DFT results

- AlLuO<sub>3</sub> (space group P-3m1): DFT-PBE formation energy -3.0 eV per atom
- HgSSeZn (space group R3m): DFT-PBE formation energy -0.4 eV per atom